Calculated properties

HSE06 hybrid DFT run on NaMgAs [P4/nmm] finished: theoretical bandgap energy = 1.81 eV
B3LYP run on cubic barium difluoride [Fm-3m, no. 225] finished: theoretical bandgap energy = 9.08 eV [measured: band gap = 10.59 eV (fluorite, low temperature)]
HSE06@PBE run on trigonal InAl2Sb3 [P3m1, no. 156], at p = 4.5 GPa finished: theoretical bandgap energy = 1.41 eV
revTPSS run on Al4TeSeP2 [Fmm2] finished: theoretical bandgap energy = 0.00 eV
DFT (PBEsol) run on cubic LiCuTi4S8 [F-43m, no. 216], -1% axial strain in the [111] direction finished: theoretical bandgap energy = 0.00 eV
DFT-LDA run on tetragonal MgMnTe2 [P-4m2, no. 115], [001] axis strained by +2.4%, remaining dimensions unchanged finished: theoretical bandgap energy = 1.51 eV
DFT (PBE) run on tetragonal Sc3Ta3Cd2 [P-4m2, no. 115], -1% (100) biaxial strain finished: theoretical bandgap energy = 0.00 eV
DFT (PBEsol) run on rhombohedral ordered Ga0.5Al1.5S3 [R3, no. 146], -0.8% (0001) biaxial strain finished: theoretical bandgap energy = 1.75 eV
PBE0 run on Cu2O [Pn-3m], +2.4% biaxial strain in the (110) plane, other dimensions held finished: theoretical bandgap energy = 2.70 eV [measured: unstrained Cu2O (cuprite, Pn-3m): band gap = 2.17 eV]
r2SCAN meta-GGA run on Sb2SeTe2, isolated sheet, both in-plane lattice constants changed by +1.5% finished: theoretical bandgap energy = 0.91 eV
HSE06@PBE run on Pb6W2O10Br3Cl [Amm2] finished: theoretical bandgap energy = 3.60 eV
DFT-LDA run on tetragonal ZrS (zirconium monosulfide) [P4/nmm, no. 129], -1.5% (001) biaxial strain finished: theoretical bandgap energy = 0.00 eV [measured: unstrained ZrS (NaCl type, Fm-3m): band gap = 0 eV (a metal, no gap)]
r²SCAN+rVV10 run on trigonal Pb3HfZr2O9 [P3m1, no. 156] finished: theoretical bandgap energy = 3.47 eV
vdW-DF-cx run on rhombohedral Hf2CN [R-3m, no. 166], [0001] axis strained by +3%, remaining dimensions unchanged finished: theoretical bandgap energy = 0.00 eV
HSE06@PBE run on orthorhombic AlB2N3 [Cmc2_1, no. 36], at p = 12 GPa finished: theoretical bandgap energy = 5.77 eV
WC run on Ga3PSb2 [I-4m2], on the lattice of In3PSb2 finished: theoretical bandgap energy = 0.00 eV